We ran PET-OMat-S (machine-learned potential) on wurtzite Si0.5Ge0.5 (space group P63mc) and found that its average volume per atom is 21.9 Å3/atom.
We ran PBEsol on Pb2ZrSnO6 (space group P4/mmm) and found that its average volume per atom is 13.9 Å3/atom.
When Sc2O2Se (space group I4/mmm) is calculated with PET-OMat-S (machine-learned potential), the average volume per atom is 15.1 Å3/atom.
We ran r²SCAN on ordered RbTa0.5Nb0.5O3 (space group P4/mmm) and found that its average volume per atom is 13.3 Å3/atom.
We ran PBE+D3(BJ) on ordered W0.5Mo0.5SeTe (space group P3m1) (+2.25% biaxial strain in the (0001) plane) and found that its average volume per atom is 22.6 Å3/atom.
We ran PET-MAD-S 1.6 (machine-learned potential) on AuAlS3 (space group Cc) and found that its average volume per atom is 20.5 Å3/atom.
We ran PBE+D3(BJ) on ReWS4 (space group Pm) (-1.5% uniaxial strain along [100]) and found that its average volume per atom is 17.0 Å3/atom.
When GaB4N3P2 (space group R3m) (+3% biaxial strain in the (0001) plane) is calculated with PBEsol, the average volume per atom is 9.8 Å3/atom.